Computed values

| compound | system | method | remark | highest harmonic frequency of the guest (host atoms fixed) [cm⁻¹] | harmonic wavenumber ν̃ of the 2nd highest guest mode in a rigid glass matrix [cm⁻¹] | 3rd highest harmonic frequency of the guest (host atoms fixed) [cm⁻¹] | 4th highest harmonic vibrational wavenumber of the guest in the rigid glass [cm⁻¹] |
|---|---|---|---|---|---|---|---|
| glassy SiO₂ of low density | one triplet O2 molecule, at one cell's bottleneck, in a ring of 9 Si and 9 O atoms, centred 2.63 Å from the nearest atom of the undisturbed glass, closest contact O to O 2.74 Å, at the transition state | r²SCAN+rVV10 | the glass is a bond-switching model; the search can miss sites where the gas takes an electron or reacts | 1640 | 180 | 140 | 50 |